Calculated properties

crystal; space group; functional; absorptive part of the interband relative permittivity at 0.5 eV; absorptive part of the interband relative permittivity at 0.75 eV; absorptive part of the interband relative permittivity at 1 eV; absorptive part of the interband relative permittivity at 1.25 eV; absorptive part of the interband relative permittivity at 1.5 eV; absorptive part of the interband relative permittivity at 2 eV
Ga3CuRh4; R-3m; r²SCAN; 23; 21; 23; 22; 20; 16